First-principles data

TaNi4Al5 in P4/mmm
functional: MACE-MPA-0 (machine-learned potential)
shear modulus (Hill average): 76.99 GPa
Young's modulus (Hill average): 201.3 GPa
elastic constant C11: 235.6 GPa
elastic constant C12: 138.0 GPa
elastic constant C13: 147.3 GPa
elastic constant C33: 232.1 GPa

Cd4MgS3Te2 in R3m, No. 160
functional: PET-OMat-S (machine-learned potential)
bulk modulus: 43 GPa

Cu2NiTi in F-43m, No. 216
functional: MACE-MPA-0 (machine-learned potential)
remark: without LO-TO splitting
highest zone-center phonon: 239 cm-1

LiB (lithium monoboride) in P63/mmc, No. 194, in the RhB lattice
functional: r²SCAN
density of states within about 0.2 eV of the Fermi level: 0.526 states/eV per atom
mean Fermi velocity: 5.671 10⁵ m/s

V2TiSSe5 in P3m1, No. 156
functional: PBEsol+DMFT
largest lasting moment of a d shell in the paramagnet: 0.821 μB
largest instantaneous moment of a d shell: 1.959 μB
mass enhancement of the quasiparticles: 1.713

MnPtGe in P63/mmc
functional: DFT-LDA
formation energy: -0.18 eV/atom

Sc4Se4TeS in C2/m
functional: rev-vdW-DF2
formation energy: -1.63 eV/atom

MoSr3O6 in C2/m, No. 12, uniaxial strain ε = -2.25% along [010]
functional: GGA-PBEsol
energy relative to the unstrained cell: 2.939 meV/atom
uniaxial stress, positive in tension: -2.755 GPa

Ga5Al3TeSe7 in P3m1, -1.5% biaxial strain in the (0001) plane
functional: PET-OMat-S+D3(BJ) (machine-learned potential)
volume: 24.6 Å³/atom

CsCl-type magnesia
functional: N12-SX
theoretical band gap: 4.63 eV
experiment: MgO (Fm-3m): band gap 7.6 eV

Ir3Co in Pm-3m, No. 221, -2.4% biaxial strain parallel to (001)
functional: PBEsol+DMFT
largest lasting moment of a d shell in the paramagnet: 0.407 μB
largest instantaneous moment of a d shell: 1.550 μB
mass enhancement of the quasiparticles: 1.224

Li14Mn2O9 in P-3, +3% biaxial strain in the (0001) plane
functional: GGA-PBEsol
largest spin moment on one atom: 3.810 μB
energy relative to the unstrained cell: 6.973 meV/atom
mean in-plane stress, positive in tension: 3.897 GPa

Al3Ga5As8 in R3m, No. 160, R3m atomic arrangement with 12% mixed pairs
functional: GGA-PBEsol
energy relative to the R3m order with 38% unlike pairs: -1.564 meV/atom

AsAt3 in R-3, No. 148
functional: vdW-DF2
elastic constant C33: 10.39 GPa
elastic constant C44: 4.36 GPa
Poisson's ratio (Hill average): 0.247

Bi3Be4Na in R-3m, No. 166
functional: HSE
theoretical band gap: 0.00 eV

Hg4CdMgS6 in Cm, No. 8, uniaxial strain ∥ [100]: +1.6%, transverse dimensions constant
functional: r²SCAN
hole mass (harmonic mean over directions): 0.288 m_e
energy relative to the unstrained cell: 1.501 meV/atom
uniaxial stress, positive in tension: 1.289 GPa